{"formula": "Ru2Al3", "sg": "I4/mmm", "case": "Ca migration by the vacancy mechanism, on Al's site, paired with a vacancy of Al, rich limits set by the pure elements or spontaneous vacancies, ignoring other compounds", "xc": "r²SCAN", "remark": "this method missed its lab check; an upper bound; diffusion in real samples may be far faster", "activation energy of diffusion with equilibrium vacancies, Ru-rich [eV]": 3.10, "activation energy of diffusion with equilibrium vacancies, Al-rich [eV]": 4.37}
{"formula": "NbSi2", "sg": "P6222", "case": "Hf migration by the vacancy mechanism, on Nb's site, paired with a vacancy of Nb, rich limits set by the pure elements or spontaneous vacancies, ignoring other compounds", "xc": "PBEsol on r2SCAN geometries", "remark": "the same calculation in r2SCAN missed its lab check; an upper bound; diffusion in real samples may be far faster", "activation energy of diffusion with equilibrium vacancies, Nb-rich [eV]": 8.67, "activation energy of diffusion with equilibrium vacancies, Si-rich [eV]": 6.70}